Simulation summary

compound; symmetry; case; theory; result
MgAg2Sc; Fm-3m; -; PBEsol; "ρ_calc 6.427 g/cm^3; average distance from each atom to its closest neighbor 2.881 angstrom; lattice parameter along the a axis 6.654 angstrom; mean bond length at the Mg site for 8-fold coordination 2.881 angstrom"
SnSe2; -; sheet; PET-MAD-S 1.6+D3(BJ) (machine-learned potential); formation enthalpy -0.36 eV/atom
Zn2HgCdSe2Te2; Pm; 1/1 superlattice; PBEsol; volume 28.1 A^3/atom
RuTiSrBaO6; P4/mmm; 2/2 superlattice; PBE; volume 12.7 A^3/atom
Sn2Cs2IBrCl4; P4/mmm; 1/1 superlattice; RPBE; m_e* 0.12 m₀
MgCl2; -; sheet, 2L, θ = 0°, Cl aligned over a deeper Cl atom; r²SCAN+D4; electron affinity (EA) 1.80 eV
Nb4Ta2C3N3; Pc; 2/2 superlattice; MACE-MPA-0 (machine-learned potential); "shear modulus (VRH average) 111.8 GPa; polycrystalline Young's modulus (Hill) 300.7 GPa"
Ni2Cu2AlIn; P3m1; 2 + 2 superlattice; PBEsol; formation enthalpy 0.08 eV/atom